First-principles data

AlInSc3N5 (R3m, No. 160), +2% (0001) biaxial strain by r²SCAN → m_h* (harmonic average over directions) 0.619 m_e, strain energy 13.19 meV atom⁻¹, average in-plane normal stress (+ tensile, − compressive) 9.424 GPa
CdP (Pbca), on the lattice of CdAs by GGA-PBE (remark: doubtful: the gap is so narrow that the bands may be inverted) → m_h* (harmonic average over directions) 0.321 m_e
HfAl2SrO6 (R32, No. 155) by GGA-PBEsol (remark: doubtful) → m_h* (harmonic average over directions) 1.068 m_e
NbOI2, sheet by AM05 (remark: doubtful) → m_h* (harmonic average over directions) 1.721 m_e